Compound, Space group, Functional, Remark, Mixing enthalpy with respect to C2 In2Ga3As5 and C2 In2Al3As5 [meV atom⁻¹]
In2AlGa2As5, #1, TPSS, doubtful: it includes the strain energy of another functional's geometry, 1.141